Calculated properties

Within PBEsol + dilute-defect thermodynamics, the V_Cu defect in copper dialuminide (CuAl2) in #140 (remark: not checked against measurements) is found to have an effective E_f of the defect in stoichiometric material at low T of 0.89 eV.
Within r²SCAN+rVV10, an O atom (in a molecule with no bond to the surface; bonded to C; accepting 2 H bonds from O) of intact adsorbed tBuCOOH on a-SiO2 functionalized with OH at 4.1 groups/nm² (surface coverage 0.69 nm⁻²) (remark: one small patch, and a learned potential made the glass; the surface is metastable, as it has a lower form) is found to have an O-C bond distance of 1.23 Å, a shortest H···acceptor distance among hydrogen bonds accepted from O of 1.74 Å and a height above the topmost non-hydrogen atom of the adsorbate-free surface of -0.1 Å.
Within r²SCAN+rVV10//rev-vdW-DF2, the surface reaction CH2NH_ads → CHNH_ads + H_ads on single-crystal Ni(111) (remark: the same calculation in rev-vdW-DF2 missed its lab check) is found to have an activation energy from the adsorbed reactant of 0.29 eV and an E_TS − E(gas-phase reactant) of -1.32 eV.
Within r²SCAN ΔSCF on r²SCAN+rVV10 geometries, a surface Co atom (bonded to 9 Co, and to Si of the adsorbate; level with the adsorbate-free surface's top heavy atom; one of 2 alike) beside the adsorbed product of the step SiMe3* → SiMe2* + Me* (earlier: SiMe3(NMe2) dissociates at its bond to NMe2) on bare Co(0001) (coverage 1.19 per nm²) (remark: its lab check passed, but had no case like this; its calibration, in a metal, may not carry over; the product may have lower forms; about the mean of a spin-split line) is found to have a Co 2p3/2 core-level binding energy relative to E_F (calibrated against one experimental peak) of 778.36 eV.
Within r²SCAN+rVV10//rev-vdW-DF2, AlF* dissociation to Al* and F* on the Rh(111) surface (remark: the same calculation in rev-vdW-DF2 missed its lab check; the slab's lower magnetic state isn't used) is found to have an activation energy from the adsorbed reactant of 2.29 eV and an E_TS − E(gas-phase reactant) of -1.41 eV.
Within r²SCAN ΔSCF on r²SCAN+rVV10 geometries, an O atom (bonded to N, and to Si of the surface) of intact adsorbed Co(CO)3(NO) on bare (100)-oriented silicon surface with asymmetric dimers in a primitive (2×2) pattern (surface coverage 0.85 nm⁻²) (remark: its lab check passed, but had no case like this; less sure, as electrons probably drifted into a level that the hole pulls down) is found to have an O 1s binding energy (referenced to the vacuum level of the adsorbate-free surface, calibrated to one measured line) of 536.37 eV.
Within r²SCAN+rVV10 with HSE06 band edges, the Ti_B defect in hexagonal boron nitride (remark: this method missed its lab check on levels) is found to have an E_ZPL (hole capture, initial charge 0) of 3.27 eV, a Franck–Condon shift for hole capture at charge 0 of 0.56 eV, an average phonon energy for hole capture in charge state 0 of 110 meV, a lower bound on the Huang–Rhys factor S for hole capture in charge state 0 of 5.1, a classical hole capture barrier from the configuration coordinate diagram (initial charge 0) of 3.27 eV and an emission bandwidth at 300 K for hole capture by a center of charge 0 of 0.59 eV.
an isolated pair of neutral Li and N atoms (lowest electronic state found, spin-unrestricted) was studied in scalar-relativistic r²SCAN, where its N_α − N_β at R = 0.6 Å equals 0.00, its N_α − N_β at R = 0.7 Å equals 0.00, its N_α − N_β at R = 0.8 Å equals 0.00, its N_α − N_β at R = 0.9 Å equals 0.00, its N_α − N_β at R = 1 Å equals 0.00 and its N_α − N_β at R = 1.1 Å equals 2.
adsorbed COF2 on hydroxylated alpha-Al2O3(0001), 15.3 bridging OH/nm² (0.73 intact molecules per nm²) was studied in RPBE-D3//r²SCAN+rVV10 (remark: not checked against measurements), where its adsorbate binding energy E_b (more negative = stronger binding) equals -0.42 eV.
An O atom (bonded to 4 Zr at 2.18 to 2.44 Å; 2.1 Å into the amorphous ZrO2 from the interface) in a stack of a-ZrO2-coated a-Al2O3 was studied in HSE06 ΔSCF (remark: atoms' shifts narrowly missed their lab check; one small model of the interface), where its ΔBE(O 1s) vs. the amorphous ZrO2 interior mean equals 0.12 eV.
the Σ57 (227)[1-10] symmetric tilt grain boundary in fcc Cu was studied in r2SCAN meta-GGA (remark: not checked against measurements; a lower structure may exist), where its work of separation, W_sep equals 3.12 J m⁻².
Within r²SCAN ΔSCF on r²SCAN+rVV10 geometries, a Si atom (bonded to 4 F, and to 2 O of the surface) of intact adsorbed SiF4 on a-HfO2 functionalized with OH at 6.7 groups/nm² (surface coverage 0.84 nm⁻²) (remark: not checked against measurements; one small patch, and a learned potential made the glass) is found to have a shift in Si 2p3/2 core ionisation energy relative to silicon attached to 4 F in SiF4 gas of -3.88 eV, an initial-state Si 2p3/2 chemical shift referenced to Si bonded to 4 F atoms in the free SiF4 molecule of -1.81 eV and a screening contribution to the Si 2p3/2 binding energy shift with respect to Si bound to 4 F atoms in gaseous SiF4 of -2.07 eV.
The N_O defect in hafnium silicate (HfSiO4) in #141 (charge +2, spin 1/2, about C1 symmetry, nucleus: Hf with 7 O at 2.01 to 2.46 Å and 1 N at 2.19 Å, 2.19 Å from the atom with the most spin) was studied in PBEsol on HSE06 geometries (remark: a lower, rearranged state exists; the isotropic part lacks core polarization), where its isotropic hyperfine coupling constant of ¹⁷⁷Hf equals -10.3 MHz and its axial hyperfine constant b of hafnium-177 with A∥ = a + 2b equals -0.44 MHz.
the reaction Ir(CH3)(CO)3* + H* → Ir(CO)3* + CH4* on Al/Ir-terminated IrAl(110) was studied in r²SCAN+rVV10//rev-vdW-DF2 (remark: this method puts whole depositions too far uphill), where its reaction energy relative to isolated adsorbed species, without coadsorbate interactions equals 0.08 eV.
Within transition-state theory on HSE06-D3(BJ)//r²SCAN+rVV10, tricarbonyl(1,3-cyclohexadiene)ruthenium adsorbed on a full inhibitor layer of acetylacetone (enol) (bound by Hacac + NH2* → C5H7O2* + NH3; 3.4 per nm²) on amorphous Si3N4 with 4.3 NH2 and 4.3 NH per nm² (1.16 nm² cell) (remark: not checked against measurements; one patch of a glass that a learned potential made; the slab has a lower form; with estimated vibrations) is found to have a log10[k_des,mol (s⁻¹)] at 150 °C of 12.0.
O vacancy with added N near the amorphous HfO2/amorphous InGa3Zn2O8 interface (at a depth of 2.0 Å in amorphous HfO2 from interface 1) was studied in HISS (remark: one site in one model; one charge is only metastable; includes a wider rearrangement of the stack; the same calculation in HSE06 missed its lab check), where its E(+3/+2) − E_V, with E_V of amorphous InGa3Zn2O8 equals 3.85 eV and its E(+1/0) − E_V, with E_V of amorphous InGa3Zn2O8 equals 3.82 eV.
Bi single atom + V_S(top) in free-standing 1T-TiS2 monolayer was studied in RPBE on r²SCAN+rVV10 geometries (remark: the same calculation in r2SCAN+rVV10 missed its lab check), where its E_b at the lowest-energy site, relative to the free atom (positive = bound) equals 1.65 eV, its relative energy of the permeation transition state (reference: isolated atom) equals 1.43 eV, its most favorable site energy, adatom on the perfect sheet as reference equals -0.64 eV and its E_TS for penetration vs. adatom on the pristine sheet equals 2.44 eV.
the gas-phase dissociation MgCl(NH2) → MgCl + NH2 was studied in ωB97M-V//ωB97X-D3(BJ) (remark: not checked against measurements), where its bond dissociation energy (BDE) at 0 K equals 3.61 eV.
Sb on Mg's site in MgO in Fm-3m (charge +1, no free-carrier scattering, 1e20 defects/cm³) was studied in HSE06 (partly with r²SCAN force constants) + T-matrix and Boltzmann transport (remark: the same calculation in r2SCAN missed its lab check on dopants that give free carriers), where its average defect scattering rate of 2 THz phonons from mass contrast alone equals 2.4 ns⁻¹, its average defect scattering rate of 3 THz phonons from mass contrast alone equals 33 ns⁻¹, its average defect scattering rate of 4 THz phonons from mass contrast alone equals 400 ns⁻¹, its average defect scattering rate of 6 THz phonons from mass contrast alone equals 68 ns⁻¹, its average defect scattering rate of 8 THz phonons from mass contrast alone equals 29 ns⁻¹ and its average defect scattering rate of 12 THz phonons from mass contrast alone equals 21 ns⁻¹.
Within transition-state theory on r²SCAN+rVV10, the reaction HfCp(OMe)3 → Hf(C5H5)(OMe)2* + OMe* (HfCp(OMe)3 = (cyclopentadienyl)trimethoxohafnium) on wurtzite CoO(0001) with 5.7 bridging OH per nm² (a model of cobalt's native oxide) (1.40 nm² cell, gas at 10 Pa) (remark: this method missed its lab check on sticking probabilities; includes a rearrangement of the surface; other bonds change too; the saddle may be that of another motion; with estimated vibrations) is found to have a log10 of the forward prefactor in s⁻¹ at 250 °C, with the adsorbed state as the initial state of 13.5 and a log k (base 10, k in s⁻¹) for the surface reaction from the adsorbed state at 250 °C of 8.9.
The reaction MoF6 → MoF5* + F* at a full inhibitor layer of butanethiol (bound by BuSH → C4H9* + S* + ½ H2; 2.7 per nm²) on W (110), bare (surface cell area 1.48 nm², p = 10 Pa) was studied in transition-state theory on optB88-vdW//r²SCAN+rVV10 (remark: not checked against measurements; a higher saddle may lie on the way; an unconfirmed saddle; its electronic state is in doubt; the inhibitors move aside, over an unknown barrier; with estimated vibrations), where its Arrhenius activation energy E_a with the adsorbed state as initial state, T = 400 °C equals 0.23 eV, its log k (base 10, k in s⁻¹) for the surface reaction from the adsorbed state at 400 °C equals 11.5, its log10 of the rate constant of the reverse reaction in s⁻¹ at 400 °C equals 9.8 and its log10 of the forward turnover frequency in s⁻¹ at 400 °C, neglecting the reverse reaction equals 4.1.
3-layer H-phase MoTe2 with the stacking sequence AbA-CaC-AbA (planes listed from the bottom, A/B/C for anions, doped via symmetric top and back gates, Fermi-Dirac smearing of 300 K, coordinates frozen, lower vacuum potential subtracted from upper, both extrapolated to halfway between the outermost atoms) was studied in r²SCAN+rVV10 (remark: this method missed its lab check), where its potential step at a hole density of 3×10¹³ cm⁻² equals 0.0 mV, its potential step at a hole density of 1×10¹³ cm⁻² equals 0.0 mV, its potential step at a hole density of 0.3×10¹³ cm⁻² equals 0.0 mV, its Δφ at zero carrier concentration equals 0.0 mV, its potential step ΔV at 0.3×10¹³ cm⁻² electron doping equals 0.0 mV and its potential step ΔV at 1×10¹³ cm⁻² electron doping equals 0.0 mV.
the AbA BaB AcA CaC stacking configuration of 4-layer MoS2 (site order: bottom to top, uppercase = anion) was studied in HSE06 on r²SCAN+rVV10 geometries (remark: not checked against measurements), where its computed band gap E_g equals 1.54 eV.
ScAg2In in #225 was studied in r²SCAN + Boltzmann transport with electron-phonon scattering (remark: this method missed its lab check on Hall coefficients for a constant mean free path), where its ordinary Hall effect (OHE) coefficient at 295 K (weak field, negative for electrons) equals 0.648 ×10⁻¹⁰ m³/C and its phonon-limited Hall mobility μ_H at 295 K equals 3.3 cm² V⁻¹ s⁻¹.